- bimolecular gas-phase abstraction step SiH3 + TiBr4 → SiH3Br + TiBr3: ωB97M-V//ωB97X-D3(BJ) (remark: this method missed its lab check on transition metals' reaction enthalpies) reaction enthalpy ΔH_r (298 K) -116.3 kJ mol⁻¹, molar Gibbs energy change on reaction at 100 °C and a pressure of 1 bar -124.2 kJ mol⁻¹, molar Gibbs energy change on reaction at 200 °C and a pressure of 1 bar -126.5 kJ mol⁻¹, molar Gibbs energy change on reaction at 300 °C and a pressure of 1 bar -128.7 kJ mol⁻¹, molar Gibbs energy change on reaction at 400 °C and a pressure of 1 bar -131.0 kJ mol⁻¹
- gas-phase reaction SeH(SH) → Se + H2S: ωB97M(2)//PBE0-D3(BJ) (remark: not checked against measurements) ΔrH(298 K) 169.1 kJ mol⁻¹